formula  symmetry  case  method  remark  result
La3Sn5  Cmcm  r2SCAN structure, axes b < a < c  r2SCAN with spin–orbit coupling + Boltzmann transport with a constant relaxation time  the same calculation in r2SCAN missed its lab check on Hall coefficients for a constant mean free path  ordinary R$_H$ at 295 K (H ∥ a, low-field limit, negative if electron-like) -8.47 ×10⁻¹⁰ m³/C; ordinary low-field Hall coefficient R$_H$ for B ∥ b at 295 K (negative for electrons) -11.0 ×10⁻¹⁰ m³/C; ordinary weak-field Hall coefficient at 295 K with the field along the c axis (negative for electron-like carriers) -4.83 ×10⁻¹⁰ m³/C; ordinary ⟨R$_H$⟩ (295 K, B → 0, orientation average) -8.10 ×10⁻¹⁰ m³/C
L12 LaTl$_3$  No. 221  r2SCAN structure  HSE06 + Boltzmann transport with a constant relaxation time  the same calculation in r2SCAN missed its lab check on Hall coefficients for a constant mean free path; the mean Hall coefficient's sign depends on the scattering that is assumed  low-field Hall coefficient R$_0$ at T = 295 K -3.07 ×10⁻¹⁰ m³/C
Ni$_2$In$_3$  No. 164  r2SCAN structure  r2SCAN + Boltzmann transport with a constant relaxation time  this method missed its lab check on Hall coefficients for a constant mean free path  ordinary R$_H$ at 295 K (H ∥ a, low-field limit, negative if electron-like) 2.90 ×10⁻¹⁰ m³/C; ordinary weak-field Hall coefficient at 295 K with the field along the c axis (negative for electron-like carriers) 4.19 ×10⁻¹⁰ m³/C; ordinary ⟨R$_H$⟩ (295 K, B → 0, orientation average) 3.33 ×10⁻¹⁰ m³/C
Ta$_3$Ga$_2$  No. 127  r2SCAN structure  r2SCAN with spin–orbit coupling + Boltzmann transport with a constant mean free path  the same calculation in r2SCAN missed its lab check; so anisotropic that a polycrystal's value can lie far from the mean  ordinary R$_H$ at 295 K (H ∥ a, low-field limit, negative if electron-like) 5.43 ×10⁻¹⁰ m³/C; ordinary weak-field Hall coefficient at 295 K with the field along the c axis (negative for electron-like carriers) -3.25 ×10⁻¹⁰ m³/C; ordinary ⟨R$_H$⟩ (295 K, B → 0, orientation average) 2.54 ×10⁻¹⁰ m³/C
Cu2As  P4/nmm  r2SCAN structure  HSE06 + Boltzmann transport with a constant relaxation time  the same calculation in r2SCAN missed its lab check on Hall coefficients for a constant mean free path  ordinary R$_H$ at 295 K (H ∥ a, low-field limit, negative if electron-like) 0.380 ×10⁻¹⁰ m³/C; ordinary weak-field Hall coefficient at 295 K with the field along the c axis (negative for electron-like carriers) 1.26 ×10⁻¹⁰ m³/C; ordinary ⟨R$_H$⟩ (295 K, B → 0, orientation average) 0.675 ×10⁻¹⁰ m³/C
Li$_4$Ba$_3$Bi$_4$  No. 71  r2SCAN structure, axes a < b < c  PBEsol + Boltzmann transport with a constant mean free path  the same calculation in r2SCAN missed its lab check; without dispersion, so weakly bound layers or chains may lie too far apart; so anisotropic that a polycrystal's value can lie far from the mean  ordinary R$_H$ at 295 K (H ∥ a, low-field limit, negative if electron-like) 11.8 ×10⁻¹⁰ m³/C; ordinary low-field Hall coefficient R$_H$ for B ∥ b at 295 K (negative for electrons) 116 ×10⁻¹⁰ m³/C; ordinary weak-field Hall coefficient at 295 K with the field along the c axis (negative for electron-like carriers) 20.3 ×10⁻¹⁰ m³/C; ordinary ⟨R$_H$⟩ (295 K, B → 0, orientation average) 49.4 ×10⁻¹⁰ m³/C
fcc Ag  -  -  r2SCAN + Boltzmann transport with electron-phonon scattering  this method missed its lab check on Hall coefficients for a constant mean free path  low-field Hall coefficient R$_0$ at T = 295 K -0.853 ×10⁻¹⁰ m³/C; lattice-scattering-limited Hall mobility at 295 K 49 cm2/V·s
Mo$_2$Ni$_6$P$_3$  No. 59  r2SCAN structure, axes a < c < b  PBEsol + Boltzmann transport with a constant mean free path  the same calculation in r2SCAN missed its lab check  ordinary R$_H$ at 295 K (H ∥ a, low-field limit, negative if electron-like) 4.20 ×10⁻¹⁰ m³/C; ordinary low-field Hall coefficient R$_H$ for B ∥ b at 295 K (negative for electrons) 7.45 ×10⁻¹⁰ m³/C; ordinary weak-field Hall coefficient at 295 K with the field along the c axis (negative for electron-like carriers) 2.97 ×10⁻¹⁰ m³/C; ordinary ⟨R$_H$⟩ (295 K, B → 0, orientation average) 4.87 ×10⁻¹⁰ m³/C
LaPd$_2$Ga$_2$  No. 129  r2SCAN structure  r2SCAN with spin–orbit coupling + Boltzmann transport with a constant mean free path  the same calculation in r2SCAN missed its lab check; a lower, magnetic state may exist; the mean Hall coefficient's sign depends on the scattering that is assumed; so anisotropic that a polycrystal's value can lie far from the mean  ordinary R$_H$ at 295 K (H ∥ a, low-field limit, negative if electron-like) -1.29 ×10⁻¹⁰ m³/C; ordinary weak-field Hall coefficient at 295 K with the field along the c axis (negative for electron-like carriers) 0.575 ×10⁻¹⁰ m³/C; ordinary ⟨R$_H$⟩ (295 K, B → 0, orientation average) -0.667 ×10⁻¹⁰ m³/C
Li$_2$MgIn  No. 225  r2SCAN structure  HSE06 + Boltzmann transport with a constant mean free path  the same calculation in r2SCAN missed its lab check  low-field Hall coefficient R$_0$ at T = 295 K 1.14 ×10⁻¹⁰ m³/C
Ni$_2$GeP  No. 57  r2SCAN structure, axes c < b < a  r2SCAN + Boltzmann transport with a constant mean free path  this method missed its lab check; the bands' parts of the mean Hall coefficient nearly cancel, so unequal scattering could change even its sign  ordinary R$_H$ at 295 K (H ∥ a, low-field limit, negative if electron-like) 1.48 ×10⁻¹⁰ m³/C; ordinary low-field Hall coefficient R$_H$ for B ∥ b at 295 K (negative for electrons) 0.602 ×10⁻¹⁰ m³/C; ordinary weak-field Hall coefficient at 295 K with the field along the c axis (negative for electron-like carriers) -1.37 ×10⁻¹⁰ m³/C; ordinary ⟨R$_H$⟩ (295 K, B → 0, orientation average) 0.236 ×10⁻¹⁰ m³/C
ScAgSn  No. 189  r2SCAN structure  LAK + Boltzmann transport with a constant relaxation time  the same calculation in r2SCAN missed its lab check on Hall coefficients for a constant mean free path; so anisotropic that a polycrystal's value can lie far from the mean  ordinary R$_H$ at 295 K (H ∥ a, low-field limit, negative if electron-like) -12.6 ×10⁻¹⁰ m³/C; ordinary weak-field Hall coefficient at 295 K with the field along the c axis (negative for electron-like carriers) 63.8 ×10⁻¹⁰ m³/C; ordinary ⟨R$_H$⟩ (295 K, B → 0, orientation average) 12.9 ×10⁻¹⁰ m³/C
Nb$_2$SnC MAX phase  -  r2SCAN structure  HSE06 + Boltzmann transport with a constant relaxation time  the same calculation in r2SCAN missed its lab check on Hall coefficients for a constant mean free path; a component's sign depends on the scattering that is assumed  ordinary R$_H$ at 295 K (H ∥ a, low-field limit, negative if electron-like) -3.54 ×10⁻¹⁰ m³/C; ordinary weak-field Hall coefficient at 295 K with the field along the c axis (negative for electron-like carriers) -0.024 ×10⁻¹⁰ m³/C; ordinary ⟨R$_H$⟩ (295 K, B → 0, orientation average) -2.37 ×10⁻¹⁰ m³/C
ZrPdGe  No. 62  r2SCAN structure, axes b < a < c  PBEsol + Boltzmann transport with a constant mean free path  the same calculation in r2SCAN missed its lab check; its Fermi surface is small, so slight doping could change this greatly  ordinary R$_H$ at 295 K (H ∥ a, low-field limit, negative if electron-like) -219 ×10⁻¹⁰ m³/C; ordinary low-field Hall coefficient R$_H$ for B ∥ b at 295 K (negative for electrons) 80.7 ×10⁻¹⁰ m³/C; ordinary weak-field Hall coefficient at 295 K with the field along the c axis (negative for electron-like carriers) 75.5 ×10⁻¹⁰ m³/C; ordinary ⟨R$_H$⟩ (295 K, B → 0, orientation average) -21.0 ×10⁻¹⁰ m³/C
Pt$_2$CuIn  No. 123  r2SCAN structure  LAK + Boltzmann transport with a constant relaxation time  the same calculation in r2SCAN missed its lab check on Hall coefficients for a constant mean free path  ordinary R$_H$ at 295 K (H ∥ a, low-field limit, negative if electron-like) 2.24 ×10⁻¹⁰ m³/C; ordinary weak-field Hall coefficient at 295 K with the field along the c axis (negative for electron-like carriers) 6.83 ×10⁻¹⁰ m³/C; ordinary ⟨R$_H$⟩ (295 K, B → 0, orientation average) 3.77 ×10⁻¹⁰ m³/C
Y$_{11}$Ni$_4$In$_9$  No. 65  r2SCAN structure, axes c < a < b  r2SCAN with spin–orbit coupling + Boltzmann transport with a constant relaxation time  the same calculation in r2SCAN missed its lab check on Hall coefficients for a constant mean free path; the mean Hall coefficient's sign depends on the scattering that is assumed; so anisotropic that a polycrystal's value can lie far from the mean  ordinary R$_H$ at 295 K (H ∥ a, low-field limit, negative if electron-like) -3.96 ×10⁻¹⁰ m³/C; ordinary low-field Hall coefficient R$_H$ for B ∥ b at 295 K (negative for electrons) -4.65 ×10⁻¹⁰ m³/C; ordinary weak-field Hall coefficient at 295 K with the field along the c axis (negative for electron-like carriers) 5.71 ×10⁻¹⁰ m³/C; ordinary ⟨R$_H$⟩ (295 K, B → 0, orientation average) -0.967 ×10⁻¹⁰ m³/C